[HSE06] C17H9ClN2O2 (P-1, no. 2): theoretical band gap = 3.31 eV